Computed values

amorphous In-Zn oxide (In:Zn = 2:1), O atom (bonded to 3 In; 3.34 Å from the defect) at an O vacancy holding one H (charge -1; as H on metal; the missing O was bonded to 3 In; nearest metals In at 1.5 Å, In at 2.1 Å, In at 2.4 Å, Zn at 2.4 Å and In at 3.6 Å) / LAK on r²SCAN geometries (remark: such values missed their lab check; a learned potential made the glass; it may ionize in a larger cell; metals trap two of the electrons, and in HSE06 such forms are almost never as stable as charge +1; includes a lasting rearrangement of the glass) / NQCC C_Q for ¹⁷O 3.55 MHz
amorphous In-Ga-Zn-O (In:Ga:Zn = 2:2:1), O atom (bonded to 1 In, 1 Ga and 1 Zn; 3.27 Å from the defect) at interstitial H (charge -1; as a hydroxyl; nearest metals Zn at 2.5 Å, In at 2.7 Å, Zn at 2.7 Å, In at 3.0 Å and Ga at 3.1 Å) / HSE06 on r²SCAN geometries (remark: such values missed their lab check; a learned potential made the glass; metals trap two of the electrons, and in HSE06 such forms are almost never as stable as charge +1) / NQCC C_Q for ¹⁷O 3.22 MHz
amorphous In-Ga-Zn-O (In:Ga:Zn = 3:1:2), O atom (bonded to 2 In and 2 Zn; 3.12 Å from the defect) at interstitial H (charge +1; as a hydroxyl; nearest metals Zn at 2.4 Å, In at 2.5 Å, Ga at 2.6 Å, Ga at 2.9 Å and In at 2.9 Å) / HSE06 on r²SCAN geometries (remark: such values missed their lab check; a learned potential made the glass; includes a lasting rearrangement of the glass) / NQCC C_Q for ¹⁷O 3.99 MHz
amorphous ternary oxide containing indium and zinc in a mole ratio of 1 to 2, O atom (bonded to 2 In and 2 Zn; 2.57 Å from the defect) at an O vacancy (charge +2; the missing O was bonded to 4 In; nearest metals In at 2.1 Å, In at 2.2 Å, In at 2.4 Å, In at 2.8 Å and Zn at 3.0 Å) / r²SCAN (remark: such values missed their lab check; a learned potential made the glass; includes a lasting rearrangement of the glass) / NQCC C_Q for ¹⁷O 3.65 MHz / ηQ 0.40
low-density a-InGaZnO₄ model with ρ = 4.75 g·cm⁻³, O atom (bonded to 2 In and 1 Ga; 3.62 Å from the defect) at interstitial H (charge +1; as a hydroxyl; nearest metals Zn at 2.6 Å, In at 2.6 Å, In at 2.7 Å, Ga at 3.3 Å and Ga at 3.6 Å) / LAK on r²SCAN geometries (remark: such values missed their lab check; a learned potential made the glass; includes a lasting rearrangement of the glass) / NQCC C_Q for ¹⁷O 4.78 MHz
In₂O₃ in the amorphous phase, O atom (bonded to 3 In at 2.02 to 2.17 Å), sample 2, generated by quenching, no defect introduced / r²SCAN with semicore states (remark: such values missed their lab check; a learned potential made the glass; the sign means little, as η is near 1) / NQCC C_Q for ¹⁷O 4.22 MHz
amorphous In-Ga-Zn-O (In:Ga:Zn = 4:2:3), O atom (bonded to 1 Ga and 2 Zn; to 1 Ga and 3 Zn without the defect; 2.93 Å from the defect) at an O vacancy holding two H (charge 0; as two H on metals; the missing O was bonded to 3 In; nearest metals In at 1.9 Å, In at 2.2 Å, In at 2.3 Å, Zn at 2.9 Å and Zn at 3.2 Å) / LAK on r²SCAN geometries (remark: such values missed their lab check; a learned potential made the glass) / NQCC C_Q for ¹⁷O -3.77 MHz
amorphous ternary oxide containing indium and gallium in a mole ratio of 1 to 2, O atom (bonded to 1 In and 2 Ga; to 2 In and 2 Ga without the defect; 3.33 Å from the defect) at interstitial H (charge -1; as a hydroxyl; nearest metals In at 2.6 Å, In at 2.8 Å, Ga at 2.9 Å, Ga at 3.0 Å and Ga at 3.4 Å) / LAK on r²SCAN geometries (remark: such values missed their lab check; a learned potential made the glass; metals trap two of the electrons, and in HSE06 such forms are almost never as stable as charge +1; the sign means little, as η is near 1) / NQCC C_Q for ¹⁷O -3.65 MHz